[HSE06+BSE] Ca2MgV2O8 (R-3m): EB of the lowest-lying direct exciton = 1.696 eV, first bright exciton energy EX = 3.640 eV, onset energy of strong light absorption (abs. coeff. 10/μm) = 3.778 eV, optical reflectivity at a wavelength of 589 nm = 12.16 %, n(589 nm) = 2.071
[HSE06+BSE] PtS2 (P63mc), sheet, 1 layer: EB of the lowest-lying direct exciton = 0.726 eV, first bright exciton energy EX = 2.228 eV
[HSE06+BSE] AsP3 (Cm), 2D slab, 1-layer: EB of the lowest-lying direct exciton = 0.728 eV, first bright exciton energy EX = 1.929 eV
[HSE06+BSE] magnesium orthovanadate (Mg3V2O8) (R-3m): EB of the lowest-lying direct exciton = 1.608 eV, first bright exciton energy EX = 3.504 eV, index of refraction n at a wavelength of 589 nm accounting for electron-hole attraction = 2.086
[HSE06+BSE] Li3WO3F3 (R3): EB of the lowest-lying direct exciton = 2.944 eV, first bright exciton energy EX = 4.217 eV, index of refraction n at a wavelength of 589 nm accounting for electron-hole attraction = 1.804
[HSE06+BSE] zircon-type scandium arsenate (I41/amd): EB of the lowest-lying direct exciton = 0.581 eV, index of refraction n at a wavelength of 589 nm accounting for electron-hole attraction = 2.038
[HSE06+BSE] CoTeI (C2/m), sheet, 1 layer: EB of the lowest-lying direct exciton = 0.550 eV, first bright exciton energy EX = 1.117 eV
[HSE06+BSE] lead monoxide (PbO) (P63mc), 2D slab, 1-layer: EB of the lowest-lying direct exciton = 1.149 eV, first bright exciton energy EX = 2.675 eV